Calculated properties

ordered Hf0.5Ti0.5O2 (space group Cmmm) was studied in DFT-LDA, where its volume equals 11.1 Å³/atom.
Within GGA-PBE, cubic perovskite KBiO3 (space group Pm-3m) is found to have a volume of 15.6 Å³/atom.
Within GGA-PBEsol, TaNb7C4N4 (space group C2) is found to have a volume of 10.9 Å³/atom.
Within GGA-PBE, CrMoO6 (space group Cmmm) is found to have a volume of 14.1 Å³/atom.